{"compound": "bare Cu(100)", "system": "Zn atom (in C2H5Zn; bonded to C, and to 4 Cu of the surface) of the adsorbed product of the step ZnEt2 → ZnEt* + Et*, coverage 0.99 per nm²", "method": "r²SCAN on r²SCAN+rVV10 geometries", "remark": "the product may have lower forms", "Bader charge of Zn (ground state) [e]": 0.44, "Bader charge of Zn (with the core hole, counting its charge) [e]": 0.72, "adsorbate's gain of Bader electrons with the core hole (which overstates the charge transfer)": 0.78}
{"compound": "single interstitial Zn atom in a-Na2Si2O5", "system": "q = +2, ensemble mean over amorphous models, lowest-energy site in each", "method": "DFT (r2SCAN)", "remark": "a learned potential made the glass", "Bader charge of Zn [e]": 1.33, "net spin moment [μB]": 0.0}
{"compound": "single interstitial Zn atom in a-MgSiO3", "system": "q = +1, ensemble mean over amorphous models, lowest-energy site in each", "method": "DFT (r2SCAN)", "remark": "a learned potential made the glass", "Bader charge of Zn [e]": 0.79, "net spin moment [μB]": 1}
{"compound": "cuprite (cuprous oxide)", "system": "(Zn_Cu–Zn_Cu) defect complex, charge 0, atom: Zn with 2 O at 1.96 Å and 1 Zn at 2.34 Å, part of the defect", "method": "DFT (r2SCAN)", "Bader charge of Zn (ground state) [e]": 0.69}
{"compound": "amorphous InGaZnO4 surface with OH at an areal density of 6.9 nm⁻²", "system": "Zn atom (bonded to 2 C, and to O of the surface) of intact adsorbed ZnEt2, coverage 0.43 × 10¹⁴ cm⁻²", "method": "r²SCAN on r²SCAN+rVV10 geometries", "remark": "one small patch, and a learned potential made the glass; the surface is metastable, as it has a lower form", "Bader charge of Zn (ground state) [e]": 0.86, "Bader charge of Zn (with the core hole, counting its charge) [e]": 1.42, "adsorbate's gain of Bader electrons with the core hole (which overstates the charge transfer)": 0.15}
{"compound": "zinc-blende ZnSe", "space_group": "F-43m", "system": "vacancy of Se next to a vacancy of Zn, charge -2", "method": "DFT (r2SCAN)", "Bader charge of Zn (mean over 3 atoms 2.6 Å from the defect's centre) [e]": 0.57, "Bader charge of Se (mean over 3 atoms 2.9 Å from the defect's centre) [e]": -0.76, "Bader charge of Se (mean over 6 atoms 4.0 Å from the defect's centre) [e]": -0.81, "Bader charge of Zn (mean over 5 atoms 4.1 Å from the defect's centre) [e]": 0.78}
{"compound": "hydroxylated (0001) surface of wurtzite ZnO with 5.6 bridging OH groups per nm²", "system": "Zn atom (bonded to 2 C, and to O and 2 Zn of the surface) of intact adsorbed ZnEt2, coverage 0.92 × 10¹⁴ cm⁻²", "method": "r²SCAN on r²SCAN+rVV10 geometries", "remark": "the slab has an unscreened polarization field; at best metastable, as a reacted form is lower; a bond of the surface opens", "Bader charge of Zn (ground state) [e]": 0.95, "Bader charge of Zn (with the core hole, counting its charge) [e]": 1.47, "adsorbate's gain of Bader electrons with the core hole (which overstates the charge transfer)": 0.26}
{"compound": "bixbyite In2O3", "space_group": "Ia-3", "system": "Ga on In's site next to Zn on In's site, charge -1, on the In site with 6 O at 2.18 Å and the In site with 6 O at 2.13 to 2.23 Å, atom: Zn with 6 O at 2.07 to 2.30 Å, part of the defect", "method": "DFT (r2SCAN)", "Bader charge of Zn (ground state) [e]": 1.35}
{"compound": "vanadium nitride", "space_group": "P-6m2, no. 187", "system": "zinc hopping between interstitial positions", "method": "DFT (r2SCAN)", "Bader charge of Zn (at the transition state) [e]": 0.71, "magnetic moment of Zn (at the transition state) [μB]": 0.01, "relaxation volume (at the transition state) [Å³]": 19.2, "shortest Zn-N distance (at the transition state) [Å]": 1.80, "shortest Zn-V distance (at the transition state) [Å]": 2.05}
{"compound": "niobium diboride", "space_group": "P6/mmm, no. 191", "system": "zinc diffusion via vacancies, substituting for Nb, as a complex with a vacant Nb site", "method": "DFT (r2SCAN)", "Bader charge of Zn (in the lowest state) [e]": 0.76, "magnetic moment of Zn (in the lowest state) [μB]": 0, "relaxation volume (in the lowest state) [Å³]": -3.6, "shortest Zn-B distance (in the lowest state) [Å]": 2.10}
{"compound": "Nb4N3", "space_group": "I4/mmm, no. 139", "system": "zinc diffusion via vacancies, substituting for Nb, as a complex with a vacant Nb site", "method": "DFT (r2SCAN)", "Bader charge of Zn (at the transition state) [e]": 0.58, "magnetic moment of Zn (at the transition state) [μB]": 0, "relaxation volume (at the transition state) [Å³]": -2.4, "shortest Zn-N distance (at the transition state) [Å]": 2.22, "shortest Zn-Nb distance (at the transition state) [Å]": 2.76}